orthorhombic Pt$_3$Nb$_2$ (#69) by PBEsol+DMFT -> largest long-lived d-shell local moment in the paramagnetic state 0.121 μB, instantaneous d-shell moment (maximum over sites) 1.719 μB, quasiparticle mass enhancement factor m*/m$_b$ 1.066
trigonal V$_2$Mo$_2$S$_3$Te$_5$ (#156), neutral Te$_{S}$ center (site 3 of 3), 36 atoms/cell by PBEsol+DMFT -> largest long-lived d-shell local moment in the paramagnetic state 0.819 μB, instantaneous d-shell moment (maximum over sites) 2.044 μB
Cs2MnCl6 (Fm-3m), neutral Cs vacancy, 36-atom cell by PBEsol+DMFT -> largest long-lived d-shell local moment in the paramagnetic state 3.224 μB, instantaneous d-shell moment (maximum over sites) 3.444 μB
monoclinic Bi$_2$RuNaO$_6$(001) slab (#14), 16.0 Å thick layer by PBEsol+DMFT (remark: not the ground state) -> largest long-lived d-shell local moment in the paramagnetic state 2.347 μB, instantaneous d-shell moment (maximum over sites) 2.657 μB
cubic FeCo$_2$Si (#225) by PBEsol+DMFT -> largest long-lived d-shell local moment in the paramagnetic state 2.481 μB, instantaneous d-shell moment (maximum over sites) 2.695 μB
2H-NiAgO$_2$ (#194), neutral V$_{O}$ center, 32 atoms/cell by PBEsol+DMFT (remark: doubtful: the cells may differ in a second way, such as a distortion that only some of them made, so their differences needn't come from the stated change) -> largest long-lived d-shell local moment in the paramagnetic state 1.786 μB, instantaneous d-shell moment (maximum over sites) 1.850 μB
Cs2MnSe2 (Ibam), P substituting for Se, 1 in 12 by PBEsol+DMFT (remark: not the ground state) -> largest long-lived d-shell local moment in the paramagnetic state 4.779 μB, instantaneous d-shell moment (maximum over sites) 4.802 μB
orthorhombic Al$_3$In$_3$Ti$_2$ (#47) by PBEsol+DMFT -> largest long-lived d-shell local moment in the paramagnetic state 0.229 μB, instantaneous d-shell moment (maximum over sites) 1.684 μB, quasiparticle mass enhancement factor m*/m$_b$ 1.176
half-Heusler CoVGe, neutral vanadium-on-Co antisite, 24 atoms/cell by PBEsol+DMFT -> largest long-lived d-shell local moment in the paramagnetic state 0.641 μB, instantaneous d-shell moment (maximum over sites) 1.873 μB
monoclinic CrAgSrTe$_3$(010) slab (#11), 8.4 Å thick layer by PBEsol+DMFT -> largest long-lived d-shell local moment in the paramagnetic state 3.598 μB, instantaneous d-shell moment (maximum over sites) 3.792 μB
hexagonal Fe$_3$VZr$_2$(10$\bar{1}$0) slab (#194), 4.3 Å thick layer by PBEsol+DMFT -> largest long-lived d-shell local moment in the paramagnetic state 1.761 μB, instantaneous d-shell moment (maximum over sites) 2.340 μB, quasiparticle mass enhancement factor m*/m$_b$ 2.634
Ru2ZnAl3 (P4/mmm) by PBEsol+DMFT -> largest long-lived d-shell local moment in the paramagnetic state 0.000 μB, instantaneous d-shell moment (maximum over sites) 1.357 μB